DFT results

Formula & Case & Functional & Remark & Result \\
\hline
amorphous MoO3 with 4.1 OH per nm² (a model of molybdenum's native oxide) & reaction Ru(EtCp)(NC4H4) → C11H12NRu* + H* (by C-H scission; Ru(EtCp)(NC4H4) = (ethylcyclopentadienyl)(pyrrolyl)ruthenium), 1.46 nm² cell, gas at 10 Pa & transition-state theory on rev-vdW-DF2//r2SCAN+rVV10 & this method missed its lab check on sticking probabilities; an upper limit; from a constrained structure, not a true saddle; its electronic state is in doubt; one patch of a glass that a learned potential made; with estimated vibrations & log10 of the first-order rate constant for reaction of the adsorbed species, in s⁻¹, at 250 °C -14.4 \\
a-Al2O3 slab with 7.2 surface OH per nm² & reaction O-H* + Mo(NtBu)2(NMe2)2 → O-Mo(NtBu)2(NMe2)* + HNMe2 (Mo(NtBu)2(NMe2)2 = bis(tert-butylimido)bis(dimethylamido)molybdenum) at a full inhibitor layer of butylphosphonic acid (bound by BuPO3H2 + OH* → PC4H10O3* + H2O; 5.4 per nm²), 1.11 nm² cell, gas at 10 Pa & transition-state theory on optB88-vdW//r2SCAN+rVV10 & not checked against measurements; crowded by its periodic images; from a constrained structure, not a true saddle; one patch of a glass that a learned potential made; the reference layer relaxed to a lower form; the slab has a lower form; with estimated vibrations & log10 of the first-order rate constant for reaction of the adsorbed species, in s⁻¹, at 250 °C -172.2 \\
clean W(110) & reaction HfCp2Me2 → Hf(C5H5)2Me* + Me* (HfCp2Me2 = bis(cyclopentadienyl)dimethylhafnium) at a full inhibitor layer of pyridine (bound by pyridine → C5H4N* + ½ H2; 4.7 per nm²), less one molecule per cell,, 1.48 nm² cell, gas at 10 Pa & transition-state theory on rev-vdW-DF2//r2SCAN+rVV10 & not checked against measurements; an unconfirmed saddle; with estimated vibrations & log10 of the first-order rate constant for reaction of the adsorbed species, in s⁻¹, at 250 °C -9.4 \\
a-HfO2 slab with 6.7 surface OH per nm² & reaction [C6H6N]* + MoO2Cl2 → Cl* + [C6H6N]MoO2Cl at a full inhibitor layer of aniline (bound by aniline + OH* → C6H6N* + H2O; 4.2 per nm²), 1.19 nm² cell, gas at 10 Pa & transition-state theory on optB88-vdW//r2SCAN+rVV10 & not checked against measurements; an unconfirmed saddle; one patch of a glass that a learned potential made; with estimated vibrations & log10 of the first-order rate constant for reaction of the adsorbed species, in s⁻¹, at 400 °C 5.1 \\
a-Ta2O5 slab with 4.7 surface OH per nm² & reaction RuCpEt(CO)2 → Ru(C5H5)Et(CO)* + CO (RuCpEt(CO)2 = dicarbonyl(cyclopentadienyl)(ethyl)ruthenium), 1.27 nm² cell, gas at 10 Pa & transition-state theory on optB88-vdW//r2SCAN+rVV10 & r2SCAN+rVV10 missed its lab check on sticking probabilities; one patch of a glass that a learned potential made; the saddle may be that of another motion; the slab has a lower form; with estimated vibrations & log10 of the first-order rate constant for reaction of the adsorbed species, in s⁻¹, at 250 °C -7.6 \\
clean Ru(0001) & reaction Ru(tmm)(CO)3 → C7H5O3Ru* + H* (by C-H scission; Ru(tmm)(CO)3 = tricarbonyl(trimethylenemethane)ruthenium) at a full inhibitor layer of hexanethiol (bound by HexSH → C6H13S* + ½ H2; 5.7 per nm²), less one molecule per cell,, 1.57 nm² cell, gas at 10 Pa & transition-state theory on optB88-vdW//r2SCAN+rVV10 & not checked against measurements; with estimated vibrations & log10 of the first-order rate constant for reaction of the adsorbed species, in s⁻¹, at 250 °C -2.0 \\
amorphous TiO2 with 4.1 OH per nm² & reaction O-H* + MoCl5 → O-MoCl4* + HCl at a full inhibitor layer of ethanol (bound by EtOH + OH* → C2H5O* + H2O; 4.1 per nm²), less one molecule per cell,, 1.46 nm² cell, gas at 10 Pa & transition-state theory on HSE06-D3(BJ)//r2SCAN+rVV10 & not checked against measurements; from a constrained structure, not a true saddle; one patch of a glass that a learned potential made; the products lie above the transition state; with estimated vibrations & log10 of the first-order rate constant for reaction of the adsorbed species, in s⁻¹, at 400 °C 5.0 \\
a-SiO2 slab with 4.1 surface OH per nm² & reaction O-[C6H15Si]* + MoCl5 → O-MoCl4* + [C6H15Si]Cl at a full inhibitor layer of (tert-butyl)(dimethylamino)dimethylsilane (bound by SiMe2(tBu)(NMe2) + H* → SiC6H15* + C2H7N; 2.1 per nm²), less one molecule per cell,, 1.45 nm² cell, gas at 10 Pa & transition-state theory on HSE06-D3(BJ)//r2SCAN+rVV10 & not checked against measurements; one patch of a glass that a learned potential made; the slab has a lower form; with estimated vibrations & log10 of the first-order rate constant for reaction of the adsorbed species, in s⁻¹, at 400 °C -1.9 \\